DFT results

| Crystal | Symmetry | Case | Method | Work function φ [eV] |
|---|---|---|---|---|
| Pd$_4$Sb | I4/m, No. 87 | (110) surface | r2SCAN | 4.8 |
| Sc2InGa2 | P4/mbm | (201) surface | r2SCAN | 4.2 |
| Hf2Sn | C2/m | (010) surface | r2SCAN | 4.4 |
| V$_3$Ni$_{13}$Zn$_2$ | Cmmm, No. 65 | (010) surface | r2SCAN | 4.6 |
| ScNb$_2$O$_6$ | P2$_1$/c, No. 14 | (10$\bar{1}$) surface | r2SCAN | 4.4 |
| NaPd$_3$Si$_2$ | Imma, No. 74 | (011) surface | r2SCAN | 3.3 |
| Ni$_{11}$Pd$_6$Au$_4$ | C2/m, No. 12 | (001) surface | r2SCAN | 5.0 |
| LaTi$_3$NbN$_5$ | Pmmn, No. 59 | (103) surface | PBEsol | 2.9 |